[DD-r2SCAN] rutile SnO2 (P42/mnm), Ca on Sn's site, net spin 2 μB at charge +2 and 3 μB at charge +1, in a metastable form at charge +2 (remark: may be a broken-symmetry spin state; the spin is unsure; such values missed their lab check): vertical emission energy for recombination of a conduction band electron with the defect in charge state +2 = 2.03 eV, vertical optical ionization energy, hole to the valence band, initial charge state +2 = 1.96 eV
[DFT-HSE06] zinc-blende AlAs, Al on the As site (Al_As), spin-polarized, total moment 2 μB at charge state +2 and 3 μB at charge state +1 (remark: one charge is never the lowest (negative U); such energies were too low in their lab check): vertical emission energy for recombination of a conduction band electron with the defect in charge state +2 = 1.18 eV, vertical optical ionization energy, hole to the valence band, initial charge state +2 = 0.91 eV
[DD-r2SCAN] ordered Hf0.5Zr0.5O2 (Pc), Ta-on-Hf substitution (Ta_Hf), spin-polarized, total moment 0 μB at charge state +1 and 1 μB at charge state 0 (remark: such values missed their lab check): vertical emission energy for recombination of a conduction band electron with the defect in charge state +1 = 0.44 eV, E_abs for electron photoemission to the conduction band from q = 0 (vertical) = 2.32 eV
[DD-r2SCAN] beta-Ga2O3 (C2/m), vanadium (V, which isn't a vacancy) on Ga's site, on the Ga site with 4 O neighbours at a mean 1.84 Å, net spin 0 μB at charge +2 and 1 μB at charge +1, in a metastable form at charge +1 (remark: such values missed their lab check): vertical emission energy for recombination of a conduction band electron with the defect in charge state +2 = 1.78 eV, E_abs for electron photoemission to the conduction band from q = +1 (vertical) = 4.55 eV
[DFT-r2SCAN] beta-Si3N4, Mg-Si pair (Mg_Si–Si_N), nitrogen site having 3 silicon neighbours, mean distance 1.73 Å, excess of spin-up over spin-down worth 1 μB at charge 0 and 0 μB at charge -1, charge -1 relaxed to a metastable form (remark: such energies were too low in their lab check): vertical emission energy for recombination of a conduction band electron with the defect in charge state 0 = 0.80 eV, E_abs for electron photoemission to the conduction band from q = -1 (vertical) = 2.47 eV, vertical emission energy for radiative capture of a hole by the defect in charge state -1 = 2.52 eV, vertical optical ionization energy, hole to the valence band, initial charge state 0 = 4.19 eV
[HISS] InGaZnO4 (P2/m), Si-F pair (Si_Ga–F_i), ordered-cation model, N↑ − N↓ equivalent to 2 μB at q = +2 and 1 μB at q = +1 (remark: the same atoms are lower as another defect; the pair isn't bound at some charges; such values missed their lab check): vertical emission energy for recombination of a conduction band electron with the defect in charge state +2 = 1.94 eV, vertical optical ionization energy, hole to the valence band, initial charge state +2 = 2.10 eV
[DD-r2SCAN] zinc-blende ZnS (F-43m), S on Zn's site, net spin 1 μB at charge +1 and 0 μB at charge 0 (remark: such values missed their lab check): vertical emission energy for recombination of a conduction band electron with the defect in charge state +1 = 2.43 eV, E_abs for electron photoemission to the conduction band from q = 0 (vertical) = 3.55 eV, vertical emission energy for radiative capture of a hole by the defect in charge state 0 = 0.38 eV, vertical optical ionization energy, hole to the valence band, initial charge state +1 = 1.51 eV
[DD-r2SCAN] α-Al2O3 (R-3c), Pt-on-Al substitution (Pt_Al), spin-polarized, total moment 1 μB at charge state 0 and 2 μB at charge state -1 (remark: such values missed their lab check): vertical emission energy for recombination of a conduction band electron with the defect in charge state 0 = 2.76 eV, E_abs for electron photoemission to the conduction band from q = -1 (vertical) = 6.34 eV, vertical emission energy for radiative capture of a hole by the defect in charge state -1 = 3.80 eV, vertical optical ionization energy, hole to the valence band, initial charge state 0 = 7.39 eV
[DFT-HSE06] 4H-SiC, complex of a vanadium-on-Si substitution and a missing Si atom, on a hexagonal Si lattice site and a quasi-cubic Si lattice site, respectively, total spin moment 2 μB in the -1 charge state and 1 μB in the -2 charge state (remark: the spin is unsure; such energies were too low in their lab check): vertical emission energy for recombination of a conduction band electron with the defect in charge state -1 = 0.44 eV, E_abs for electron photoemission to the conduction band from q = -2 (vertical) = 1.20 eV, vertical emission energy for radiative capture of a hole by the defect in charge state -2 = 1.94 eV, vertical optical ionization energy, hole to the valence band, initial charge state -1 = 2.70 eV
[DFT-r2SCAN] wurtzite AlN (P63mc), Ti on Al's site next to interstitial H, net spin 0 μB at charge +2 and 1 μB at charge +1, in a metastable form at charge +1 (remark: one charge is never the lowest (negative U); the pair isn't bound at some charges; such energies were too low in their lab check): vertical emission energy for recombination of a conduction band electron with the defect in charge state +2 = 1.38 eV, E_abs for electron photoemission to the conduction band from q = +1 (vertical) = 2.99 eV, vertical emission energy for radiative capture of a hole by the defect in charge state +1 = 1.92 eV, vertical optical ionization energy, hole to the valence band, initial charge state +2 = 3.53 eV
[DD-r2SCAN] monoclinic ZrO2, Ni-on-Zr substitution (Ni_Zr), overall spin moment 2 μB when the defect charge is +2, 1 μB when it is +1, metastable arrangement when it is +2 (remark: the same atoms are lower as another defect; such values missed their lab check): vertical emission energy for recombination of a conduction band electron with the defect in charge state +2 = 4.01 eV
[DFT-HSE06] antiferrodistortive SrTiO3, Ni-on-Ti substitution (Ni_Ti), spin-polarized, total moment 1 μB at charge state -1 and 2 μB at charge state -2 (remark: one charge is never the lowest (negative U); a lower electronic state was found; depends on the cell's size; may include a distortion of the host itself; such energies were too low in their lab check): vertical emission energy for recombination of a conduction band electron with the defect in charge state -1 = 1.20 eV, vertical optical ionization energy, hole to the valence band, initial charge state -1 = 2.15 eV